compound & symmetry & theory & remark & excess enthalpy over a mechanical mixture of P-3m1 CsKCd2P2 and P-3m1 CsRbCd2P2 [meV atom⁻¹] \\
\hline
Cs2RbKCd4P4 & C2/m & N12-SX & doubtful: it includes the strain energy of another functional's geometry & 2.328 \\